The (310) facet of ScZr2Ga2 (space group P4/mbm) was studied in DFT (r2SCAN), where its surface energy per unit area equals 1.70 J/m^2. Within r²SCAN+rVV10, the (211) surface of Ca4N2S (space group I41/amd) is found to have a surface energy per unit area of 0.96 J/m^2. The (110) surface of BaScO3 (space group Pm-3m) was studied in DFT (r2SCAN), where its surface energy per unit area equals 0.64 J/m^2. The (110) surface of Hf3V2Ga6 (space group Pmmn) was studied in DFT (r2SCAN), where its surface energy per unit area equals 1.84 J/m^2. The (0001) facet of Cs16OF15 (space group R-3m) was studied in DFT (r2SCAN) (remark: perhaps lowered by a distortion), where its surface energy per unit area equals 0.22 J/m^2. Within DFT (r2SCAN), the (11-20) facet of Hf5Sn2 (space group R-3m) is found to have a surface energy per unit area of 1.43 J/m^2. Within DFT (r2SCAN), the (211) facet of SnSi23 (space group Pm-3n) is found to have a surface energy per unit area of 1.01 J/m^2. Within DFT (r2SCAN), the (11-20) facet of Ta5W2 (space group R-3m) is found to have a surface energy per unit area of 2.82 J/m^2.